DFT results

DFT-r2SCAN run on Ta16Ru2C9 (space group C2/m), intermediate pair configuration finished: density of electronic states g(E) within roughly 0.4 eV on either side of the Fermi level = 0.365 states/eV per atom
DFT-HSE06 run on Ti4AlN3 MAX phase, As_Al, dopant: As, 12.5% finished: calculated E_gap (HOMO-LUMO) = 0.000 eV
DFT-r2SCAN run on Fe7GaAl4 (space group P-3m1), (10-10) face, 10.5 Å thick (remark: doubtful: it includes the strain energy of another functional's geometry) finished: E_surf = 2.2 J m-2
DFT (LDA) run on PtNi3Zn4 (space group Pmmm), H_i^0, vs. pure elements, 32 atoms/cell (remark: doubtful: it includes the strain energy of another functional's geometry) finished: formation energy E_f = -0.1 eV